Simulation summary

DFT-r2SCAN predicts that a helium interstitial (Heᵢ) in LaNiO₆RuSr [Cm] has an interstitial helium binding energy of -1.81 eV, a ΔV on adding one He atom of 5.3 Å3 and a total magnetic moment of the cell with one extra He atom relative to the pristine cell of 0.00 μ_B.